DFT results

Q: What does r2SCAN give for PtSc<sub>6</sub>Se<sub>2</sub> (space group P-62m, no. 189)?
A: The formation energy per atom is -1.07 eV atom⁻¹.